{"formula": "gaseous PH2(CF3)⁻", "case": "doublet, anion of: (trifluoromethyl)phosphine", "xc": "ωB97X-D3(BJ)", "remark": "the ion is at best metastable", "P Hirshfeld charge [e]": -0.34, "Hirshfeld charge per H atom [e]": -0.05, "net charge on the trifluoromethyl ligand from Hirshfeld population analysis [e]": -0.56, "net Hirshfeld spin population at the P site": 0.62, "Hirshfeld ρs per H atom": 0.02, "Hirshfeld-integrated spin density ρs on the trifluoromethyl group": 0.34}
{"formula": "gaseous PH2(CF3)", "case": "name: (trifluoromethyl)phosphine", "xc": "ωB97X-D3(BJ)", "P Hirshfeld charge [e]": 0.09, "Hirshfeld charge per H atom [e]": 0.01, "net charge on the trifluoromethyl ligand from Hirshfeld population analysis [e]": -0.11}
{"formula": "gaseous P(NMe2)3⁺", "case": "doublet, cation of: tris(dimethylamino)phosphine", "xc": "ωB97X-D3(BJ)", "P Hirshfeld charge [e]": 0.42, "sum of Hirshfeld atomic charges within each NMe2 ligand [e]": 0.20, "net Hirshfeld spin population at the P site": 0.44, "Hirshfeld spin on each dimethylamide ligand": 0.19}
{"formula": "gaseous PO2H", "case": "name: hydridodioxophosphorus", "xc": "ωB97X-D3(BJ)", "P Hirshfeld charge [e]": 0.59, "Hirshfeld charge per O atom [e]": -0.33, "H Hirshfeld charge [e]": 0.06}
{"formula": "gaseous PO(OH)2⁻", "case": "singlet, anion of: dihydroxooxophosphorus", "xc": "ωB97X-D3(BJ)", "P Hirshfeld charge [e]": 0.05, "Hirshfeld partial charge on the terminal oxygen bound to the central phosphorus [e]": -0.56, "partial charge per OH ligand by Hirshfeld partitioning [e]": -0.25}
{"formula": "gaseous PFCl2⁺", "case": "doublet, cation of: dichlorofluorophosphine", "xc": "ωB97X-D3(BJ)", "P Hirshfeld charge [e]": 0.58, "F Hirshfeld charge [e]": -0.01, "Hirshfeld charge per Cl atom [e]": 0.22, "net Hirshfeld spin population at the P site": 0.58, "net Hirshfeld spin population at the F site": 0.08, "Hirshfeld ρs per Cl atom": 0.17}
{"formula": "gaseous PH2(iPr)", "case": "name: isopropylphosphine", "xc": "ωB97X-D3(BJ)", "P Hirshfeld charge [e]": 0.04, "charge from Hirshfeld population analysis on each terminal H bound to the central P [e]": -0.01, "sum of Hirshfeld atomic charges over the isopropyl group [e]": -0.01}
{"formula": "gaseous PS2⁻", "case": "singlet, anion of: phosphorus disulfide", "xc": "ωB97X-D3(BJ)", "P Hirshfeld charge [e]": -0.07, "Hirshfeld charge per S atom [e]": -0.47}
{"formula": "gaseous PCl2(NHMe)⁻", "case": "doublet, in loosely held pieces, anion of: dichloro(methylamino)phosphine", "xc": "ωB97X-D3(BJ)", "P Hirshfeld charge [e]": 0.07, "lowest Hirshfeld partial charge on any Cl atom [e]": -0.73, "most positive Hirshfeld charge on a single Cl atom [e]": -0.22, "net Hirshfeld spin population at the P site": 0.69, "minimum Hirshfeld atomic spin population ρs(Cl)": 0.00, "highest Hirshfeld-partitioned spin population at a single Cl center": 0.10}
{"formula": "gaseous P(SH)⁺", "case": "doublet, cation of: (sulfanyl)phosphorus", "xc": "ωB97X-D3(BJ)", "P Hirshfeld charge [e]": 0.56, "hydrosulphide ligand charge (Hirshfeld) [e]": 0.44, "net Hirshfeld spin population at the P site": 0.89, "Hirshfeld spin population on the sulfanyl ligand": 0.11}
{"formula": "gaseous PClBr2", "case": "name: dibromochlorophosphine", "xc": "ωB97X-D3(BJ)", "P Hirshfeld charge [e]": 0.20, "Cl Hirshfeld charge [e]": -0.07, "Hirshfeld charge per Br atom [e]": -0.06}
{"formula": "gaseous PO2(OH)⁻", "case": "doublet, anion of: hydroxodioxophosphorus", "xc": "ωB97X-D3(BJ)", "P Hirshfeld charge [e]": 0.19, "charge from Hirshfeld population analysis on each terminal O bound to the central P [e]": -0.49, "Hirshfeld charge of the hydroxo ligand [e]": -0.19, "net Hirshfeld spin population at the P site": 0.58, "Hirshfeld spin density on each terminal O of the central P atom": 0.16, "Hirshfeld spin density on the hydroxide ligand": 0.10}
{"formula": "gaseous P(iPr)Cl2⁺", "case": "doublet, cation of: dichloro(isopropyl)phosphine", "xc": "ωB97X-D3(BJ)", "P Hirshfeld charge [e]": 0.44, "sum of Hirshfeld atomic charges over the isopropyl group [e]": 0.29, "Hirshfeld charge per Cl atom [e]": 0.14, "net Hirshfeld spin population at the P site": 0.59, "Hirshfeld spin population on the isopropyl ligand": 0.13, "Hirshfeld ρs per Cl atom": 0.14}
{"formula": "gaseous PHMe2", "case": "name: dimethylphosphine", "xc": "ωB97X-D3(BJ)", "P Hirshfeld charge [e]": 0.07, "Hirshfeld partial charge on the terminal hydrogen bound to the central phosphorus [e]": -0.01, "net Hirshfeld charge of each methyl (CH3) ligand [e]": -0.03}
{"formula": "gaseous PO2F⁻", "case": "doublet, anion of: fluorodioxophosphorus", "xc": "ωB97X-D3(BJ)", "P Hirshfeld charge [e]": 0.20, "Hirshfeld charge per O atom [e]": -0.49, "F Hirshfeld charge [e]": -0.23, "net Hirshfeld spin population at the P site": 0.59, "Hirshfeld ρs per O atom": 0.17, "net Hirshfeld spin population at the F site": 0.08}
{"formula": "gaseous POCl2⁻", "case": "singlet, anion of: dichlorooxophosphorus", "xc": "ωB97X-D3(BJ)", "P Hirshfeld charge [e]": 0.14, "O Hirshfeld charge [e]": -0.45, "Hirshfeld charge per Cl atom [e]": -0.34}